Simulation summary

Task: estimate the TASK result for O vacancy near the amorphous SiO2/amorphous InGaZnO4 interface (5.6 Å into the amorphous SiO2 from interface 2) (remark: one site in one model; the same calculation in HSE06 missed its lab check).
Answer: +2/0 trap level above the valence band edge of amorphous InGaZnO4 1.41 eV

Task: estimate the HISS result for C_O near the a-HfO2/a-InGaZnO4 interface (6.7 Å into the amorphous InGaZnO4 from interface 1) (remark: one site in one model; a metastable level in HSE06; a nearby site is lower; a lower state of another sort isn't counted; includes a wider rearrangement of the stack; the same calculation in HSE06 missed its lab check).
Answer: +3/+2 trap level above the valence band edge of amorphous InGaZnO4 1.45 eV